Simulation summary

Q: What does HSE06 on r²SCAN+rVV10 geometries give for La in place of Hf paired with a vacancy of O at the 180° domain wall on (110) in polar orthorhombic (Pca21) HfO2 (with the tetragonal pattern reversed and the polar layers in register, charge +1, defect at (0, 0, 0) and (0.25, -0.25, 0.25) of the non-polar parent's cell, 3-fold O site, one defect per 73 Å² of wall) (remark: not checked against measurements; the wall slides freely from some places; uncorrected for its images' field, which can attract the wall)?
A: The binding energy to the wall (positive if they attract) is 1.210 eV.

Task: estimate the r²SCAN result for Cr replacing Ti at the I2 fault, (0001) plane, in Ti (titanium) in P63/mmc, hexagonal (remark: not checked against measurements; this method probably overstates the magnetism).
Answer: segregation energy (on the site nearest the fault plane, negative if bound) -0.088 eV and segregation energy (on the lowest site near the fault, negative if bound) -0.114 eV

Q: What does r²SCAN+rVV10 give for polar orthorhombic ZrO2 (space group Pca2₁) ((101) film, +2% epitaxial strain)?
A: The density is 5.901 g/cm³ and the effective polar phonon frequency is 285 cm-1.

Task: estimate the HSE06 on r²SCAN geometries result for an H atom (neighbours Zn at 1.59 Å (which has 3 O), Zn at 1.70 Å (3 O); nearest O at 2.48 and 2.75 Å) at an O vacancy holding one H (charge 0; as H on metal; the missing O was bonded to 3 In and 1 Zn; nearest metals Zn at 1.9 Å, In at 2.5 Å, Zn at 2.6 Å, In at 2.6 Å and In at 2.8 Å) in amorphous In-Ga-Zn oxide (In:Ga:Zn = 5:1:6) (remark: a learned potential made the glass; the structure isn't a minimum in HSE06; it may ionize in a larger cell; this form is never the stable one in HSE06).
Answer: net s spin on the atom (in its PAW sphere) 0.002 electrons